DFT results

compound & symmetry & case & functional & remark & result \\
\hline
NiSi & Pnma & freestanding 1.17-nm-thick (010)-oriented thin film, slab of 7 atomic layers, ordered N adlayer (3.5 atoms/nm²) on the top surface, 300 K, transport along [001] & r²SCAN & not checked against measurements & ballistic conductance per width (Fermi level shifted by -0.2 eV) 4.90 G₀/nm; ballistic conductance per width (Fermi level shifted by -0.1 eV) 4.69 G₀/nm; ballistic conductance per width (Fermi level shifted by +0.1 eV) 4.87 G₀/nm; ballistic conductance per width (Fermi level shifted by +0.2 eV) 4.71 G₀/nm \\
CoSi2 & Fm-3m & free-standing 0.44 nm thick (100) film, 3 atomic layers, both faces Si-terminated, 300 K, current along [011] & RPBE on rescaled r2SCAN geometries & not checked against measurements & ballistic conductance per width (Fermi level shifted by -0.2 eV) 7.29 G₀/nm; ballistic conductance per width (Fermi level shifted by -0.1 eV) 7.73 G₀/nm; ballistic conductance per width (Fermi level shifted by +0.1 eV) 7.77 G₀/nm; ballistic conductance per width (Fermi level shifted by +0.2 eV) 7.96 G₀/nm \\
TiN & Fm-3m & freestanding 1.8-nm-thick (110)-oriented thin film, thickness 12 ML, temperature 300 K, current direction [001] & PBEsol on rescaled r2SCAN geometries & not checked against measurements; functionals differ widely on its moments & ballistic conductance per width (Fermi level shifted by -0.2 eV) 21.3 G₀/nm; ballistic conductance per width (Fermi level shifted by -0.1 eV) 22.2 G₀/nm; ballistic conductance per width (Fermi level shifted by +0.1 eV) 23.7 G₀/nm; ballistic conductance per width (Fermi level shifted by +0.2 eV) 23.7 G₀/nm \\
AlNi & Pm-3m & freestanding 0.43-nm-thick (100)-oriented thin film, 3-atomic-layer slab, Al termination on both surfaces, 300 K, current ∥ [011] & RPBE on rescaled r2SCAN geometries & not checked against measurements & ballistic conductance per width (Fermi level shifted by -0.2 eV) 6.83 G₀/nm; ballistic conductance per width (Fermi level shifted by -0.1 eV) 7.71 G₀/nm; ballistic conductance per width (Fermi level shifted by +0.1 eV) 8.18 G₀/nm; ballistic conductance per width (Fermi level shifted by +0.2 eV) 8.56 G₀/nm \\
IrSi & Pnma & freestanding 0.83-nm-thick (100)-oriented thin film, 9 atomic planes, Si termination top and bottom, bulk-truncated d_12(Si–Ir) = 1.00 Å, 300 K, I ∥ [010] & PBEsol on rescaled r2SCAN geometries & not checked against measurements & ballistic conductance per width (Fermi level shifted by -0.2 eV) 7.48 G₀/nm; ballistic conductance per width (Fermi level shifted by -0.1 eV) 6.65 G₀/nm; ballistic conductance per width (Fermi level shifted by +0.1 eV) 5.93 G₀/nm; ballistic conductance per width (Fermi level shifted by +0.2 eV) 6.18 G₀/nm \\
Cu & Fm-3m & freestanding 1.24-nm-thick (111)-oriented thin film, slab of 6 atomic layers, ordered O adlayer (9 atoms/nm²) on the top surface, 300 K, transport along [10-1] & r²SCAN & not checked against measurements; magnetic here, unlike the bulk, perhaps spuriously; functionals differ widely on its moments & ballistic conductance per width (Fermi level shifted by -0.2 eV) 11.2 G₀/nm; ballistic conductance per width (Fermi level shifted by -0.1 eV) 11.6 G₀/nm; ballistic conductance per width (Fermi level shifted by +0.1 eV) 11.3 G₀/nm; ballistic conductance per width (Fermi level shifted by +0.2 eV) 12.1 G₀/nm \\
Ir & Fm-3m & freestanding 0.77-nm-thick (100)-oriented thin film, slab of 4 atomic layers, ordered O adlayer (6.7 atoms/nm²) on the top surface, 300 K, transport along [011] & r²SCAN & not checked against measurements & ballistic conductance per width (Fermi level shifted by -0.2 eV) 14.4 G₀/nm; ballistic conductance per width (Fermi level shifted by -0.1 eV) 13.8 G₀/nm; ballistic conductance per width (Fermi level shifted by +0.1 eV) 12.2 G₀/nm; ballistic conductance per width (Fermi level shifted by +0.2 eV) 12.4 G₀/nm \\
NbP & I41md & free-standing 0.44 nm thick (112) film, 4 atomic layers, unlike faces with the top one Nb-terminated, 300 K, current along [1-10] & PBEsol on rescaled r2SCAN geometries & not checked against measurements; very sensitive to the Fermi level & ballistic conductance per width 0.366 G₀/nm; ballistic conductance per cross-sectional area 0.0653 ×10¹⁵ S/m²; ratio to the bulk's ballistic conductance per area 0.907; ratio to the bulk's conductivity (at the same constant relaxation time) 0.386 \\
RhAl & Pm-3m & free-standing 0.74 nm thick (100) film, 5 atomic layers, both faces Al-terminated, 300 K, current along [011] & r²SCAN & not checked against measurements; magnetic here, unlike the bulk, perhaps spuriously; functionals differ widely on its moments & ballistic conductance per width 6.50 G₀/nm; ballistic conductance per cross-sectional area 0.677 ×10¹⁵ S/m²; ratio to the bulk's ballistic conductance per area 1.64; ratio to the bulk's conductivity (at the same constant relaxation time) 0.964; share of the ballistic conductance in the better-conducting spin channel 50 % \\
Mo & Im-3m & freestanding 3-nm-thick (111)-oriented thin film, thickness 33 ML, temperature 300 K, current direction [10-1] & PBEsol on rescaled r2SCAN geometries & not checked against measurements & ballistic conductance per width 20.6 G₀/nm; ballistic conductance per cross-sectional area 0.536 ×10¹⁵ S/m²; ratio to the bulk's ballistic conductance per area 0.434; ratio to the bulk's conductivity (at the same constant relaxation time) 0.206 \\
Mo3Al & Pm-3n & free-standing 0.93 nm thick (100) film, 7 atomic layers, both faces Al/Mo-terminated, 300 K, current along the more conductive in-plane <100> axis & PBEsol on rescaled r2SCAN geometries & not checked against measurements & ballistic conductance per width (Fermi level shifted by -0.2 eV) 8.11 G₀/nm; ballistic conductance per width (Fermi level shifted by -0.1 eV) 7.77 G₀/nm; ballistic conductance per width (Fermi level shifted by +0.1 eV) 6.79 G₀/nm; ballistic conductance per width (Fermi level shifted by +0.2 eV) 7.30 G₀/nm \\
MoP & P-6m2 & freestanding 3.02-nm-thick (0001)-oriented thin film, 19-atomic-layer slab, Mo termination on both surfaces, 300 K, current ∥ [11-20] & r²SCAN & not checked against measurements & ballistic conductance per width (Fermi level shifted by -0.2 eV) 21.9 G₀/nm; ballistic conductance per width (Fermi level shifted by -0.1 eV) 23.0 G₀/nm; ballistic conductance per width (Fermi level shifted by +0.1 eV) 20.1 G₀/nm; ballistic conductance per width (Fermi level shifted by +0.2 eV) 19.8 G₀/nm \\
AlCo & Pm-3m & freestanding 0.41-nm-thick (111)-oriented thin film, 5-atomic-layer slab, Al termination on both surfaces, 300 K, current ∥ [1-21] & r2SCAN on rescaled PBEsol geometries & not checked against measurements & ballistic conductance per width (Fermi level shifted by -0.2 eV) 5.50 G₀/nm; ballistic conductance per width (Fermi level shifted by -0.1 eV) 5.79 G₀/nm; ballistic conductance per width (Fermi level shifted by +0.1 eV) 3.23 G₀/nm; ballistic conductance per width (Fermi level shifted by +0.2 eV) 3.54 G₀/nm \\
Ta & Im-3m & freestanding 0.7-nm-thick (110)-oriented thin film, slab of 3 atomic layers, ordered N adlayer (6.5 atoms/nm²) on the top surface, 300 K, transport along [1-1-1] & r²SCAN & not checked against measurements & ballistic conductance per width 7.95 G₀/nm; ballistic conductance per cross-sectional area 0.877 ×10¹⁵ S/m²; ratio to the bulk's ballistic conductance per area 0.514; ratio to the bulk's conductivity (at the same constant relaxation time) 0.290; ratio to the clean film's ballistic conductance (along the same crystal direction) 0.613 \\
Os & P6₃/mmc & freestanding 3.02-nm-thick (0001)-oriented thin film, thickness 14 ML, temperature 300 K, current direction [1-100] & PBEsol on rescaled r2SCAN geometries & not checked against measurements & ballistic conductance per width (Fermi level shifted by -0.2 eV) 48.9 G₀/nm; ballistic conductance per width (Fermi level shifted by -0.1 eV) 47.1 G₀/nm; ballistic conductance per width (Fermi level shifted by +0.1 eV) 47.9 G₀/nm; ballistic conductance per width (Fermi level shifted by +0.2 eV) 48.8 G₀/nm \\
RuAl & Pm-3m & free-standing 1.9 nm thick (110) film, 9 atomic layers, with 7.9 F atoms/nm² adsorbed in an ordered layer on the top face, 300 K, current along [1-10] & PBEsol on rescaled r2SCAN geometries & not checked against measurements & ballistic conductance per width (Fermi level shifted by -0.2 eV) 22.6 G₀/nm; ballistic conductance per width (Fermi level shifted by -0.1 eV) 20.9 G₀/nm; ballistic conductance per width (Fermi level shifted by +0.1 eV) 18.1 G₀/nm; ballistic conductance per width (Fermi level shifted by +0.2 eV) 15.8 G₀/nm \\
RuSi & Pm-3m & freestanding 0.82-nm-thick (110)-oriented thin film, thickness 4 ML, temperature 300 K, current direction [1-10] & RPBE on rescaled r2SCAN geometries & not checked against measurements & ballistic conductance per width 6.65 G₀/nm; ballistic conductance per cross-sectional area 0.618 ×10¹⁵ S/m²; ratio to the bulk's ballistic conductance per area 1.40; ratio to the bulk's conductivity (at the same constant relaxation time) 0.806 \\
IrAl & Pm-3m & free-standing 1.91 nm thick (110) film, 9 atomic layers, 300 K, current along [1-10] & PBEsol + non-self-consistent spin-orbit coupling on rescaled r2SCAN geometries & not checked against measurements & ballistic conductance per width 6.15 G₀/nm; ballistic conductance per cross-sectional area 0.250 ×10¹⁵ S/m²; ratio to the bulk's ballistic conductance per area 0.817; ratio to the bulk's conductivity (at the same constant relaxation time) 0.622 \\
Pd₂Si & P-62m & freestanding 0.55-nm-thick (0001)-oriented thin film, [1-100] transport at 300 K, slab of 3 atomic layers, each face cut at a mixed Pd–Si layer 1.75 Å above the next such layer & PBEsol + non-self-consistent spin-orbit coupling on rescaled r2SCAN geometries & not checked against measurements & ballistic conductance per width 4.69 G₀/nm; ballistic conductance per cross-sectional area 0.672 ×10¹⁵ S/m²; ratio to the bulk's ballistic conductance per area 1.96; ratio to the bulk's conductivity (at the same constant relaxation time) 1.13 \\
AlPt & P2₁3 & freestanding 0.56-nm-thick (111)-oriented thin film, asymmetric slab of 8 atomic layers, Pt-terminated top surface cut 0.87 Å above the next Al layer, T = 300 K, transport along [10-1] & PBEsol + non-self-consistent spin-orbit coupling on rescaled r2SCAN geometries & not checked against measurements & ballistic conductance per width (Fermi level shifted by -0.2 eV) 2.86 G₀/nm; ballistic conductance per width (Fermi level shifted by -0.1 eV) 3.15 G₀/nm; ballistic conductance per width (Fermi level shifted by +0.1 eV) 2.22 G₀/nm; ballistic conductance per width (Fermi level shifted by +0.2 eV) 2.45 G₀/nm \\
Nb & Im-3m & free-standing 2.97 nm thick (111) film, 31 atomic layers, 300 K, current along [1-21] & r²SCAN & not checked against measurements; a slightly lower magnetic state may exist & ballistic conductance per width 28.3 G₀/nm; ballistic conductance per cross-sectional area 0.738 ×10¹⁵ S/m²; ratio to the bulk's ballistic conductance per area 0.397; ratio to the bulk's conductivity (at the same constant relaxation time) 0.177 \\
NbAs & I4₁md & freestanding 0.69-nm-thick (100)-oriented thin film, thickness 4 ML, temperature 300 K, current direction [001] & RPBE on rescaled r2SCAN geometries & not checked against measurements; a slightly lower magnetic state may exist & ballistic conductance per width 2.15 G₀/nm; ballistic conductance per cross-sectional area 0.238 ×10¹⁵ S/m²; ratio to the bulk's ballistic conductance per area 10.8; ratio to the bulk's conductivity (at the same constant relaxation time) 7.83 \\
Ru & P6₃/mmc & freestanding 1.71-nm-thick (0001)-oriented thin film, slab of 8 atomic layers, ordered N adlayer (7.9 atoms/nm²) on the top surface, 300 K, transport along [1-100] & PBEsol on rescaled r2SCAN geometries & not checked against measurements & ballistic conductance per width 28.8 G₀/nm; ballistic conductance per cross-sectional area 1.32 ×10¹⁵ S/m²; ratio to the bulk's ballistic conductance per area 0.928; ratio to the bulk's conductivity (at the same constant relaxation time) 0.650; ratio to the clean film's ballistic conductance (along the same crystal direction) 0.862 \\
Al & Fm-3m & freestanding 1.15-nm-thick (111)-oriented thin film, thickness 5 ML, temperature 300 K, current direction [1-21] & PBEsol on rescaled r2SCAN geometries & not checked against measurements & ballistic conductance per width 21.2 G₀/nm; ballistic conductance per cross-sectional area 1.41 ×10¹⁵ S/m²; ratio to the bulk's ballistic conductance per area 0.943; ratio to the bulk's conductivity (at the same constant relaxation time) 0.792 \\